Simulation summary

Compound  Space group  Case  Method  Remark  Specific surface energy [J/m^2]
tetragonal CuZrSiAs  P4/nmm, No. 129  (100) face, film 5.5 angstroms in thickness  PBE  doubtful: it includes the strain energy of another functional's geometry  1.65